DFT results

We ran rev-vdW-DF2 on Zn₂₂Hf in Fd3̄m (remark: not checked against measurements) and found that its harmonic free energy of formation at 200 °C is -0.041 eV/atom, its harmonic free energy of formation at 300 °C is -0.041 eV/atom and its harmonic free energy of formation at 400 °C is -0.041 eV/atom.